First-principles data

C2HfSi in P-4m2 by vdW-DF-C09 → mean atomic volume 13.2 Å3/atom
ScCu2 in I4/mmm by r2SCAN → DOS within ~0.2 eV of E_F 0.354 states/eV per atom, Fermi velocity averaged over the Fermi surface 5.340 10⁵ m/s
carobbiite (potassium fluoride), pressure: 10 GPa by GW (G0W0@PBE) → calculated energy band gap 10.93 eV [lab value: KF (Fm-3m) at ambient pressure: band gap = 11.0 eV]
Al2NiRh in P4/mmm by PBEsol → Debye temperature derived from elastic moduli 495.3 K